| Crystal | Space group | Case | experiment | Method | Remark | Net moment [μB/atom] |
|---|---|---|---|---|---|---|
| Mo2Co5Ir | Amm2 | - | - | MS-PBEl | - | 0.38 |
| H2Mn2O3 | P-3m1 | - | - | r2SCAN+rVV10 | not the ground state | 1.43 |
| CoNiAl | P3m1 | - | - | GGA-PBEsol | - | 0.58 |
| TiTa2VS8 | P2/m | in the HfTa2VS8 lattice | - | HSE03 | - | 0.12 |
| P3-type NaVS2 | - | - | - | r²SCAN | not the ground state | 0.50 |
| V2Cr2Al5 | Immm | +2% biaxial strain in the (001) plane, other dimensions held | - | r²SCAN | - | 0.17 |
| Co5AlCu | I4mm | biaxially strained by -0.8% in the (001) plane | - | r²SCAN | - | 1.15 |
| Gd2MoO6 | I-42m | at 4 GPa | - | GGA-PBEsol | - | 1.56 |
| SrCaNi4F12 | C2/m | biaxially strained by +2% in the (001) plane | - | B1WC | - | 0.44 |
| ZrFePt4 | F-43m | - | - | r²SCAN | - | 0.51 |
| VPt2Se3Te3 | P3m1 | - | - | v2-sregTM | - | 0.17 |
| CrPt2Cd | P4/mmm | +2.4% uniaxial strain along [110] | - | TASK | - | 0.00 |
| Hf2MoTiO8 | C222 | - | - | optPBE-vdW | - | 0.15 |
| Co4Au5In | P4/mmm | in the Co4Pt5In lattice | - | r²SCAN | - | 0.76 |
| RbCuInF6 | P-31c | - | - | HSE | - | 0.11 |
| Pb2RuTaO6 | P4/mmm | biaxially strained by +2% in the (110) plane | - | optB88-vdW | - | 0.10 |
| Ru2Co2Cu2AlGa | P4mm | - | - | GGA-PBEsol | - | 0.42 |
| Ir2CoPt | P4mm | parallel (FM) spin order | - | HSE | - | 0.43 |
| ZrTiMoCo | P4mm | - | - | TASK | - | 0.16 |
| Fe7Au9 | I4/mmm | on the lattice of Fe7Pd9 | - | GGA-PBEsol | doubtful | 0.49 |
| RbFe2F5 | Imma | - | - | PBE+U | - | 0.00 |
| NaCl-type ErP | - | biaxially strained by +1.2% in the (110) plane | - | r²SCAN | not the ground state | 1.48 |
| PaAsSe | P4/nmm | - | - | r²SCAN | doubtful | 0.42 |
| Co2AgPd | P2_1/m | in the Co2NiPd lattice | - | r²SCAN | - | 0.98 |
| CoRh2Al2 | I4/mmm | - | - | GGA-PBEsol | - | 0.46 |
| L12 Ni3Fe | Pm-3m | - | saturation moment per atom 1.2 μB (Cu3Au type, 0 K, ordered state) | r²SCAN | - | 1.33 |
| ScIrFeB2 | I-4m2 | - | - | LDA | - | 0.09 |
| TiNbCo4 | P4_122 | - | - | r²SCAN | doubtful | 0.88 |
| NiTaF6 | I4/mmm | - | - | GGA-PBEsol | - | 0.13 |
| NaFe2Sb2 | I4/mmm | - | - | GGA-PBEsol | - | 0.82 |
| VTaGe | I4/mmm | in the HfTaGe lattice | - | r²SCAN | - | 0.73 |
| HgPbMn2Te4 | C2/m | in the HgPbZn2Te4 lattice | - | GGA-PBEsol | - | 1.05 |